With r²SCAN, we obtain for tetragonal VRuRh6 in P4/mmm, tetragonal a N_3d(EF) of V in states/(eV·V atom) of 1.04, a N_4d(EF) of Ru in states/(eV·Ru atom) of 1.30 and a N_4d(EF) of Rh in states/(eV·Rh atom) of 0.74.
With r²SCAN, we obtain for orthorhombic Y2Ni9Al in Cmmm, orthorhombic a N_4d(EF) of Y in states/(eV·Y atom) of 0.33, a N_3d(EF) of Ni in states/(eV·Ni atom) of 0.73 and a N_3p(EF) of Al in states/(eV·Al atom) of 0.28.
Calculations on La3Sc2Sn3 in P63/mcm with r²SCAN yield a N_5d(EF) of La in states/(eV·La atom) of 0.57, a N_4f(EF) of La in states/(eV·La atom) of 0.047, a N_3d(EF) of Sc in states/(eV·Sc atom) of 1.04, a N_5s(EF) of Sn in states/(eV·Sn atom) of 0.005 and a N_5p(EF) of Sn in states/(eV·Sn atom) of 0.089.
With r²SCAN, we obtain for monoclinic Sc6PS2 in C2/m, monoclinic a N_3d(EF) of Sc in states/(eV·Sc atom) of 0.76, a N_3p(EF) of P in states/(eV·P atom) of 0.056 and a N_3p(EF) of S in states/(eV·S atom) of 0.034.
With r²SCAN, we obtain for orthorhombic LaIr2Ga3 in Cmcm, orthorhombic a N_5d(EF) of La in states/(eV·La atom) of 0.59, a N_4f(EF) of La in states/(eV·La atom) of 0.095, a N_5d(EF) of Ir in states/(eV·Ir atom) of 0.44, a N_4s(EF) of Ga in states/(eV·Ga atom) of 0.030 and a N_4p(EF) of Ga in states/(eV·Ga atom) of 0.25.
Calculations on orthorhombic La6ZnGa5 in Immm, orthorhombic with r²SCAN yield a N_5d(EF) of La in states/(eV·La atom) of 0.85, a N_4f(EF) of La in states/(eV·La atom) of 0.096, a N_3d(EF) of Zn in states/(eV·Zn atom) of 0.010, a N_4s(EF) of Ga in states/(eV·Ga atom) of 0.034 and a N_4p(EF) of Ga in states/(eV·Ga atom) of 0.42.
With r²SCAN+rVV10, we obtain for tetragonal Ga2GeSb in I-42d, tetragonal a N_4s(EF) of Ga in states/(eV·Ga atom) of 0.017, a N_4p(EF) of Ga in states/(eV·Ga atom) of 0.31, a N_4s(EF) of Ge in states/(eV·Ge atom) of 0.009, a N_4p(EF) of Ge in states/(eV·Ge atom) of 0.67, a N_5s(EF) of Sb in states/(eV·Sb atom) of 0.009 and a N_5p(EF) of Sb in states/(eV·Sb atom) of 0.54.
Calculations on trigonal YbAl2Si2O8 in P-3c1, trigonal with r²SCAN yield a N_5d(EF) of Yb in states/(eV·Yb atom) of 0.00, a N_4f(EF) of Yb in states/(eV·Yb atom) of 1.86, a N_3p(EF) of Al in states/(eV·Al atom) of 0.001, a N_3p(EF) of Si in states/(eV·Si atom) of 0.001 and a N_2p(EF) of O in states/(eV·O atom) of 0.001.
With r²SCAN, we obtain for tetragonal Mg2Ag2Bi in P4/mbm, tetragonal a N_4d(EF) of Ag in states/(eV·Ag atom) of 0.038, a N_6s(EF) of Bi in states/(eV·Bi atom) of 0.036 and a N_6p(EF) of Bi in states/(eV·Bi atom) of 0.58.
Calculations on monoclinic Hf2TiRh4As4 in Pm, monoclinic with r²SCAN yield a N_5d(EF) of Hf in states/(eV·Hf atom) of 0.62, a N_3d(EF) of Ti in states/(eV·Ti atom) of 1.35, a N_4d(EF) of Rh in states/(eV·Rh atom) of 0.81, a N_4s(EF) of As in states/(eV·As atom) of 0.026 and a N_4p(EF) of As in states/(eV·As atom) of 0.35.
Calculations on Y4AuGa12 in Im-3m with r²SCAN yield a N_4d(EF) of Y in states/(eV·Y atom) of 0.43, a N_5d(EF) of Au in states/(eV·Au atom) of 0.063, a N_4s(EF) of Ga in states/(eV·Ga atom) of 0.067 and a N_4p(EF) of Ga in states/(eV·Ga atom) of 0.20.
Calculations on cubic PuNi4Au in F-43m, cubic with r²SCAN yield a N_6d(EF) of Pu in states/(eV·Pu atom) of 0.16, a N_5f(EF) of Pu in states/(eV·Pu atom) of 0.69, a N_3d(EF) of Ni in states/(eV·Ni atom) of 0.51 and a N_5d(EF) of Au in states/(eV·Au atom) of 0.046.
With r²SCAN, we obtain for monoclinic MgRh3Ir2 in C2/m, monoclinic a N_4d(EF) of Rh in states/(eV·Rh atom) of 1.01 and a N_5d(EF) of Ir in states/(eV·Ir atom) of 1.09.
With r²SCAN, we obtain for tetragonal SrMgPd2Ga in I-4m2, tetragonal a N_4d(EF) of Sr in states/(eV·Sr atom) of 0.46, a N_4d(EF) of Pd in states/(eV·Pd atom) of 0.18, a N_4s(EF) of Ga in states/(eV·Ga atom) of 0.073 and a N_4p(EF) of Ga in states/(eV·Ga atom) of 0.64.
Calculations on ScTiCu4ZnAl in P4/mmm with r²SCAN yield a N_3d(EF) of Sc in states/(eV·Sc atom) of 0.81, a N_3d(EF) of Ti in states/(eV·Ti atom) of 1.13, a N_3d(EF) of Cu in states/(eV·Cu atom) of 0.11, a N_3d(EF) of Zn in states/(eV·Zn atom) of 0.008 and a N_3p(EF) of Al in states/(eV·Al atom) of 0.24.
Calculations on cubic CaAu2Sn in Fm-3m, cubic with r²SCAN yield a N_3d(EF) of Ca in states/(eV·Ca atom) of 0.34, a N_5d(EF) of Au in states/(eV·Au atom) of 0.079, a N_5s(EF) of Sn in states/(eV·Sn atom) of 0.023 and a N_5p(EF) of Sn in states/(eV·Sn atom) of 0.58.
Calculations on rhombohedral K8In11 in R-3c, rhombohedral with r²SCAN yield a N_5s(EF) of In in states/(eV·In atom) of 0.053 and a N_5p(EF) of In in states/(eV·In atom) of 0.53.
Calculations on YCo2P2 in P-3m1 with r²SCAN yield a N_4d(EF) of Y in states/(eV·Y atom) of 0.37, a N_3d(EF) of Co in states/(eV·Co atom) of 0.97 and a N_3p(EF) of P in states/(eV·P atom) of 0.27.
With r²SCAN, we obtain for monoclinic Ti5S2 in C2/c, monoclinic a N_3d(EF) of Ti in states/(eV·Ti atom) of 0.99 and a N_3p(EF) of S in states/(eV·S atom) of 0.042.
With r²SCAN, we obtain for orthorhombic MgIn2 in Immm, orthorhombic a N_5s(EF) of In in states/(eV·In atom) of 0.12 and a N_5p(EF) of In in states/(eV·In atom) of 0.35.
With r²SCAN, we obtain for tetragonal Y2Rh3PtSi4 in P-4m2, tetragonal a N_4d(EF) of Y in states/(eV·Y atom) of 0.55, a N_4d(EF) of Rh in states/(eV·Rh atom) of 0.34, a N_5d(EF) of Pt in states/(eV·Pt atom) of 0.20 and a N_3p(EF) of Si in states/(eV·Si atom) of 0.28.
Calculations on Mn2Pd9Te in P4/mmm with r²SCAN yield a N_3d(EF) of Mn in states/(eV·Mn atom) of 0.19, a N_4d(EF) of Pd in states/(eV·Pd atom) of 0.72, a N_5s(EF) of Te in states/(eV·Te atom) of 0.039 and a N_5p(EF) of Te in states/(eV·Te atom) of 0.71.
Calculations on monoclinic Lu2Mo2C3 in C2/m, monoclinic with r²SCAN yield a N_5d(EF) of Lu in states/(eV·Lu atom) of 0.27, a N_4f(EF) of Lu in states/(eV·Lu atom) of 0.007, a N_4d(EF) of Mo in states/(eV·Mo atom) of 0.53 and a N_2p(EF) of C in states/(eV·C atom) of 0.12.
With r²SCAN, we obtain for orthorhombic Ca3Zn6Ge5 in Pmmn, orthorhombic a N_3d(EF) of Ca in states/(eV·Ca atom) of 0.23, a N_3d(EF) of Zn in states/(eV·Zn atom) of 0.011, a N_4s(EF) of Ge in states/(eV·Ge atom) of 0.019 and a N_4p(EF) of Ge in states/(eV·Ge atom) of 0.32.